DFT results

compound  space group  theory  remark  heat of formation [eV/atom]  observed
Co6NiGe4  P3m1  HSE  doubtful  -0.1  -
NbAu7  Fm-3m  WC  -  0.1  -
InPSTe2  Imm2  HSE  doubtful: it includes the strain energy of another functional's geometry  0.1  -
CoPdNiSi6  P3m1  vdW-DF-cx  doubtful: it includes the strain energy of another functional's geometry  -0.3  -
CdBe3S3Se  Pmm2  GGA-PBEsol  -  -0.8  -
MoRu5CoAl5  I-4m2  rev-vdW-DF2  doubtful: it includes the strain energy of another functional's geometry  -0.6  -
Pd4AuIn  C2/m  PET-OMAD-S (machine-learned potential)  -  -0.3  -
InAl3N3Sb  Cm  GGA-PBEsol  -  -0.6  -
CuInTe2  R3m  PET-MAD-S 1.6 (machine-learned potential)  -  -0.3  CuInTe2 (I-42d): formation enthalpy = -107.1 kJ/mol
SrGeBr6  Fm-3m  r²SCAN  -  -1.1  -
Nb4MoSi3C8  P3m1  HSE  doubtful: it includes the strain energy of another functional's geometry  0.1  -
MoRuCoAl  Pmmm  DFT-LDA  -  -0.2  -
SrBi2S4  R-3m  rev-vdW-DF2  -  -1.0  -
La2Zn3Si  Fmmm  r²SCAN+SOC  doubtful: it includes the strain energy of another functional's geometry  -0.5  -
PtNiCu3Al5  Cm  GGA-PBEsol  -  -0.5  -
Y2ScInN4  Fmmm  GGA-PBEsol  -  -1.4  -
Cs2ZnSi  Cmcm  optB88-vdW  -  -0.1  -
TlAlPAs  I41md  PET-MAD-S 1.6 (machine-learned potential)  -  0.0  -
Hf2ZrNi4Si4  Immm  HSE  -  -0.9  -
CdHgSSe  R3m  PET-OMat-S (machine-learned potential)  -  -0.4  -
SrRuCoO6  P-31m  BEEF-vdW  doubtful: it includes the strain energy of another functional's geometry  -1.4  -
Al7PAs2Sb4  R3m  MS1  doubtful: it includes the strain energy of another functional's geometry  -0.4  -
Al2NiCu2  I4/mmm  MACE-MPA-0 (machine-learned potential)  -  -0.4  -
PbSnBeSe3  P2_1/m  SevenNet-0 (machine-learned potential)  -  -0.5  -
BaCoO2  P4/nmm  r²SCAN  not the ground state  -1.9  -
Mg2Ta3O8  C2/m  MACE-MPA-0 (machine-learned potential)  -  -2.7  -
MnCu5  Amm2  GGA-PBEsol  not the ground state  0.1  -
Sc3VO6  R3  AM05  doubtful: it includes the strain energy of another functional's geometry  -3.1  -
PbPo  F-43m  PET-MAD-S 1.6 (machine-learned potential)  -  -0.1  -
Sr2Ti2O5  P4/mmm  r²SCAN  -  -3.2  -
PtIn2SnO6  R3  HSE  -  -1.0  -
Pb2SnSTeSe  Cm  optPBE-vdW  -  -0.5  -